DFT results

At the DD-r2SCAN level, a Be atom occupying an Al lattice site adjacent to a C atom occupying a N lattice site (BeAl–CN) in 2H-AlN (ground-state configuration in each charge state) (remark: not checked against measurements) shows an Ω_rel at q = 0 of 1.1 Å3, a slope of the defect formation energy versus biaxial strain in the (001) plane (tensile positive) for charge state 0 of -30 meV/% and a strain derivative of the defect formation energy under uniaxial tension along [100], charge state 0 of -11 meV/%. At the r2SCAN+rVV10//rev-vdW-DF2 level, the reaction Rh(CH2CHCH2)(CO)2* → Rh(CH2CHCH)(CO)2* + H* on Si-terminated MnP-type RhSi(011) (axes b < a < c) precovered with 7.6 Cl per nm² (1.58 nm² cell) (remark: the same calculation in rev-vdW-DF2 missed its lab check on clean surfaces' barriers; the layer rearranges into a higher form than its reference, and a lower one may exist; the barrier may be too low, as DFT didn't follow the whole path) shows an activation barrier relative to the adsorbed reactant of 1.10 eV, an E_a,app (from the gas-phase reactant) of -0.37 eV and an E_TS(covered) − E_TS(clean), both relative to the gas phase of 1.32 eV. According to harmonic transition-state theory on optB88-vdW//rev-vdW-DF2, loss of one F atom from adsorbed AlF3 to the surface, forming AlF2* and F*, on Al-terminated NiAl(100) (remark: the same calculation in rev-vdW-DF2 missed its lab check on barriers) has a log10(k_f/s⁻¹) at 200 °C of 8.4, a log10(k_f/s⁻¹) at 300 °C of 9.3, a log10(k_f/s⁻¹) at 400 °C of 9.8, a log10 of the backward rate constant in site⁻¹ s⁻¹ at 300 °C and unit coverages of 9.5 and a log10 of the reaction probability per incident gas molecule at 300 °C of 0.0. According to HISS + one-dimensional multiphonon theory with HSE06 coupling, a substitutional C dopant adjacent to a substitutional Sb dopant (CSi–SbSi) in Si-I (total magnetization (μB): 1 for q = 0, 0 for q = -1) (remark: such values missed their lab check badly, and real capture can be far faster) has a direct NMP electron capture cross section, 300 K, charge state 0 of 4.4e-15 cm².